DFT results

Task: estimate the ωB97M-V//r2SCAN+rVV10 result for the reaction SiH2Cl2(g) + H* → SiH2Cl* + HCl(g) (exchange with a surface group; the two bonds swap partners) at a surface Si atom at a step's edge on H-terminated 4H-SiC(000-1) with bilayer steps (2.62 nm² supercell) (remark: not checked against measurements).
Answer: adsorption energy before reaction (negative if bound) -0.44 eV, reaction energy (from the separated reactants to the separated products) 0.89 eV, reaction energy (from the separated reactants to the adsorbed products, before desorption) 0.68 eV and desorption energy of the gaseous product 0.21 eV

Task: estimate the r2SCAN meta-GGA result for Mn<sub>i</sub> in monoclinic HfO<sub>2</sub> (remark: a lower state may be missing).
Answer: local moment on the Mn atom (charge +4, in its PAW sphere) 2.68 μB, local moment on the Mn atom (charge +3, in its PAW sphere) 3.53 μB, local moment on the Mn atom (charge +2, in its PAW sphere) 2.81 μB, local moment on the Mn atom (charge 0, in its PAW sphere) 2.93 μB, local moment on the Mn atom (charge -1, in its PAW sphere) 2.38 μB and local moment on the Mn atom (charge -2, in its PAW sphere) 1.40 μB